Simulation summary

Task: estimate the HSE06 result for Ga-site Be in hexagonal GaN (charge 0, spin 1/2, about C3v symmetry, nucleus: N with 3 Ga at 1.94 Å, with the most spin).
Answer: isotropic hyperfine parameter A_iso of ¹⁴N 30.4 MHz, ¹⁴N dipolar HFCC A_dip (A∥ = A_iso + 2A_dip) 36.6 MHz, ¹⁴N NQCC 4.53 MHz, EFG asymmetry (Vxx − Vyy)/Vzz 0.00, atomic spin population (Voronoi partitioning) 0.798 electrons and s-orbital spin population in the atom's PAW sphere 0.021 electrons

Q: What does HSE06 give for Si-site Bi in sinoite (Si2N2O) (charge -2, spin 1/2, about C1 symmetry, nucleus: N with 2 Si at 1.64 Å, 2.65 Å from the atom with the most spin) (remark: this charge is never the stable one)?
A: The isotropic hyperfine parameter A_iso of ¹⁴N is 34.8 MHz, the ¹⁴N dipolar HFCC A_dip (A∥ = A_iso + 2A_dip) is 5.55 MHz, the atomic spin population (Voronoi partitioning) is 0.120 electrons, the s-orbital spin population in the atom's PAW sphere is 0.012 electrons and the spin-up minus spin-down p occupation in the atom's PAW sphere is 0.073 electrons.

Task: estimate the r2SCAN on HSE06 geometries result for B on Al's site next to Ca on Al's site in wurtzite AlN [P63mc] (charge +1, spin 1, about C1 symmetry, nucleus: N with 3 Al at 1.88 to 1.95 Å and 1 Ca at 2.92 Å, with the most spin) (remark: in a test radical the isotropic part was over 25% off the all-electron value).
Answer: isotropic hyperfine parameter A_iso of ¹⁴N 24.3 MHz and ¹⁴N dipolar HFCC A_dip (A∥ = A_iso + 2A_dip) 17.8 MHz

Task: estimate the PBEsol on HSE06 geometries result for B-site Be adjacent to B on the N site in hexagonal BN (at the measured lattice, charge 0, spin 1/2, about Cs symmetry, nucleus: N with 3 B at 1.41 to 1.46 Å, 2.66 Å from the atom with the most spin, mean of 2 alike).
Answer: isotropic hyperfine parameter A_iso of ¹⁴N 0.14 MHz, ¹⁴N dipolar HFCC A_dip (A∥ = A_iso + 2A_dip) 1.75 MHz and atomic spin population (Voronoi partitioning) 0.033 electrons